First-principles data

compound, space group, system, theory, remark, "ν_res, lowest resonant scattering frequency of phonons, sharp or broad, from phase shifts [THz]"
3C-SiC, F-43m, "copper replacing silicon, uncharged, 3 unpaired e⁻", HSE06 (partly with r2SCAN force constants) + T-matrix, "not checked against measurements; leaves out scattering by the defect's spin or reorientation; from a small supercell, whose images affect the defect strongly", 5.2
BN, F-43m, "molybdenum interstitial defect, uncharged", r2SCAN + T-matrix, not checked against measurements, 5.9
beta-Si3N4, P63/m, "B on N's site, 2c (on the threefold axis) N site, neutral, B relaxed off the site", PBEsol (partly with r2SCAN force constants) + T-matrix, not checked against measurements; this method makes the pure crystal's conductivity far too high, 5.2
wurtzite AlN, P63mc, "Y on Al's site, neutral", HSE06 (partly with r2SCAN force constants) + T-matrix, not checked against measurements, 3.7